{"formula": "In5N2Sb3", "sg": "Imm2", "xc": "MS0", "density of states within about 0.2 eV of the Fermi level [states/eV per atom]": 0.270}
{"formula": "D019 MoCo3", "case": "-3% uniaxial deformation along [1-100]", "xc": "PBEsol+SOC", "calculated band gap [eV]": 0.00}